Computed values

We ran HSE06 on TlFe$_3$F$_9$ (Amm2, No. 38) and found that its computed least direct gap is 1.20 eV and its computed band gap with spin-orbit coupling is 1.19 eV.

When BaGd$_2$Te$_4$ (Pnma, No. 62) is calculated with r²SCAN+rVV10, the largest spin moment within a sphere is 7.03 μB and the best other order less best altermagnet is -0.7 meV per magnetic atom.

When Cu$_2$SiSe$_2$S (Cmc2$_1$, No. 36) is calculated with HSE06, the computed least direct gap is 2.10 eV and the computed band gap with spin-orbit coupling is 1.88 eV.

When LaMg7Ni5 (Imm2) is calculated with r2SCAN, the wavelength (dip in reflectance) is 510 nm and the reflectance (dip in reflectance) is 53 %.

When NaIn$_3$F$_6$ (Fm$\bar{3}$m, No. 225) is calculated with r²SCAN+SOC, the valence spin splitting is 0.00 meV, the valence spin splitting coefficient α is 0.00 eV Å, the conduction spin splitting is 0.00 meV and the conduction spin splitting coefficient α is 0.00 eV Å.

We ran r2SCAN on Cs$_3$Ag$_2$PdF$_9$ (P$\bar{3}$m1, No. 164) and found that its hole mass (in the ab plane) is 0.79 m_e and its hole mass (along c) is 0.54 m_e.

We ran r2SCAN on Mo2Ir2PtB5 (Imm2) and found that its mean Bader basin volume (Mo) is 11.7 Å³, its mean Bader basin volume (Ir) is 16.3 Å³, its mean Bader basin volume (Pt) is 17.1 Å³ and its mean Bader basin volume (B) is 6.8 Å³.

When Mn$_2$FeSn (Imm2, No. 44) is calculated with r2SCAN, the mean Bader basin volume (Mn) is 13.3 Å³, the mean Bader basin volume (Fe) is 14.3 Å³ and the mean Bader basin volume (Sn) is 20.6 Å³.